tetragonal YFeSi (space group P4/nmm), double counting: fixed, bands: r2scan, kelvin: 600 by r²SCAN+DMFT at 600 K with a fixed double counting → magnetic ions' share of the states at the poorer edge of the gap by DMFT, taken as 0 if there is no gap or a wide band sets it 0.00 %